Calculated properties

Formula, Symmetry, Method, Absorption of a small sphere in water (400 to 700 nm) [μm²/μm³], Absorption of a small sphere in water (700 to 1350 nm) [μm²/μm³]
CaSc5Au6, "Immm, #71", DFT (r2SCAN), 28, 8.2
Y2NiSn4, "Amm2, #38", DFT (r2SCAN), 14, 5.5
Ir6Zn5Ge, Cmmm, DFT (r2SCAN), 17, 8.8
HfNb, "P4/nmm, #129", DFT (r2SCAN), 17, 4.1